the Sc2ZrGa2(100) surface in P4/mbm, No. 127 (11.4-Å-thick slab) was studied in DFT (LDA), where its density of states within about 0.2 eV of the Fermi level equals 1.277 states/eV per atom. Within DFT (r2SCAN), the (001) surface of ScAgSe2 in P212121 (13.1 Å film) is found to have an ionization potential of 6.08 eV. Within HSE03, Yb2GdIn3 in P-3m1, No. 164 is found to have a net magnetic moment of 1.21 μB per atom. the Au6AgIn3(100) surface in P21/m, No. 11 (8.2-Å-thick slab) was studied in hybrid DFT (HSE06), where its density of states within about 0.2 eV of the Fermi level equals 0.232 states/eV per atom. the ScAu3(001) surface in Pmmn, No. 59 (10.0-Å-thick slab) was studied in LDA (VWN), where its calculated band gap equals 0.00 eV. The (100) surface of IrPdGe2 in Pmn21 (3.6 Å film) was studied in SevenNet-l3i5 (machine-learned potential), where its surface energy equals 0.74 J/m². H_i⁰ in CuAlF6 in R-3, No. 148 (32-atom supercell) was studied in DFT (r2SCAN), where its net spin moment of the cell equals 7 μB and its largest spin moment on one atom equals 1.198 μB. Hg6AsP3Cl4 in P1, No. 1 was studied in rev-vdW-DF2, where its energy of mixing from Hg3As2Cl2 and Hg3P2Cl2 in the P-1 structure equals 3.076 meV/atom. Within GFN1-xTB (tight binding), a neutral H interstitial in Ge7Si4C in Cm (36-atom cell) is found to have a density of states within about 0.4 eV of the Fermi level of 0.208 states/eV per atom. Bi_Mn in LaMn2SiN in Cmcm, No. 63 (substituted fraction x = 1/12) was studied in DFT (r2SCAN) (remark: not the ground state; doubtful), where its density of states within about 0.4 eV of the Fermi level equals 0.516 states/eV per atom, its spin polarisation near the Fermi level equals -4.54 %, its net spin moment of the cell equals 13.61 μB and its largest spin moment on one atom equals 3.425 μB. The (010) surface of AgGa2Al3 in C2/m (4.3 Å film) was studied in DFT (r2SCAN), where its mean distance to the nearest neighbour equals 2.788 Å, its distance between the film's outermost nuclei equals 2.939 Å and its shortest distance between two atoms equals 2.757 Å. Within r²SCAN+SOC, a neutral Zr-on-Sn antisite in Zr6RhSn in Pm-3 (32-atom cell, from the pure elements) is found to have a formation energy of 2.09 eV. Cd_Ni (site 2 of 2) in MgNi2SbO6 in R3, No. 146 (substituted fraction x = 1/8) was studied in DFT-PBEsol, where its density of states within about 0.4 eV of the Fermi level equals 0.268 states/eV per atom, its spin polarisation near the Fermi level equals 55.28 %, its net spin moment of the cell equals 9.998 μB and its largest spin moment on one atom equals 1.273 μB. Within DFT (LDA), Pt3Ni in Pmmm, No. 47 is found to have a net magnetic moment of 0.26 μB per atom. Within HISS, the Al2NP(010) surface in Cm, No. 8 (6.9-Å-thick slab) is found to have an electron affinity of 3.33 eV. Within Stillinger-Weber (force field), ordered Cd0.2Hg0.6Zn0.2Te in R3m, No. 160 (remark: without LO-TO splitting) is found to have a highest zone-center phonon frequency of 260 cm⁻¹. ordered Mg0.5Zn0.5O in P2/m, No. 10 was studied in hybrid DFT (HSE06), where its calculated widest gap near the Fermi level equals 3.989 eV and its calculated gap between filled and empty levels equals 3.989 eV. In experiments on Mg0.5Zn0.5O (alloy), the band gap is 4.5 eV (film, metastable solid solution). A two-dimensional crystal of WReSSe3 in Pmn21, No. 31 (1 layer thick) was studied in TM (remark: doubtful: the cells may differ in a second way, such as a distortion that only some of them made, so their differences needn't come from the stated change), where its density of states within about 0.2 eV of the Fermi level equals 0.469 states/eV per atom. Pt2Cu4Al9 in R3, No. 146 was studied in HSE12s, where its density of states within about 0.4 eV of the Fermi level equals 0.192 states/eV per atom. Within AM05, Cs2WOCl5 in I4mm, No. 107 (remark: doubtful: the average over energy may be far from the value at the Fermi level itself, and can even change the other way) is found to have a density of states within about 0.4 eV of the Fermi level of 0.290 states/eV per atom. Within DFT (LDA), Na4NiPtSe4 in Cm, No. 8 (remark: doubtful: the gap is so narrow that the bands may be inverted) is found to have a mean electron effective mass of 0.63 electron masses. Within DFT-PBEsol, MgZr2N3 in Pnma, No. 62 is found to have an elastic Debye temperature of 768.9 K. Within mBEEF, Cu3Ge in I4/mmm (remark: doubtful: it includes the strain energy of another functional's geometry) is found to have a formation energy of -0.02 eV per atom. Within DFT (r2SCAN), Fe6Co2PdNi3 in P2/m, No. 10 is found to have a density of states within about 0.4 eV of the Fermi level of 0.750 states/eV per atom, a spin polarisation near the Fermi level of -64.38 % and a largest spin moment on one atom of 2.904 μB.